Simulation summary

r²SCAN predicts that Hf2CN (110) (P4/mmm) (6.9 Å slab) has a density of states within about 0.2 eV of the Fermi level of 0.217 states/eV per atom. DFT-LDA predicts that FeCoNi (100) (I4mm) (6.2 Å slab) has a density of states within about 0.2 eV of the Fermi level of 1.122 states/eV per atom, a spin polarisation near the Fermi level of -68.78 % and a largest spin moment on one atom of 2.951 μB. GGA-PBEsol predicts that WC-type tantalum mononitride (11-20) (8.8 Å slab) has a density of states within about 0.2 eV of the Fermi level of 0.508 states/eV per atom. r²SCAN predicts that gamma-titanium aluminide (P4/mmm) has a density of states within about 0.2 eV of the Fermi level of 0.795 states/eV per atom and a mean Fermi velocity of 4.096 10⁵ m/s.